When W solute in ruthenium monosilicide (Pm-3m, cubic) (rich limits set by the pure elements or spontaneous vacancies, ignoring other compounds) is calculated with optB86b-vdW on r2SCAN geometries (remark: the same calculation in r2SCAN missed its lab check; may not be converged with the cell's size; this route is in doubt), the equilibrium Ea for Ru-vacancy-assisted diffusion from the ground-state site, Ru-rich is 4.91 eV, the activation energy for Si-vacancy-mediated diffusion at equilibrium under Ru-rich conditions, referenced to the most stable site is 4.39 eV, the activation energy for Ru-vacancy-mediated diffusion at equilibrium under Si-rich conditions, referenced to the most stable site is 4.31 eV and the equilibrium Ea for Si-vacancy-assisted diffusion from the ground-state site, Si-rich is 6.19 eV. When dissolved Cd in RuTi (Pm-3m) (rich limits set by the pure elements or spontaneous vacancies, ignoring other compounds) is calculated with DFT (r2SCAN) (remark: this method missed its lab check; this route is in doubt), the equilibrium Ea for Ru-vacancy-assisted diffusion from the ground-state site, Ru-rich is 9.23 eV and the activation energy for Ru-vacancy-mediated diffusion at equilibrium under Ti-rich conditions, referenced to the most stable site is 5.22 eV.